monoclinic CoRuBaO5 (110) surface [C2/c, monoclinic], 10.4 Å thick film
functional: WC
remark: doubtful
work function Φ: 3.55 eV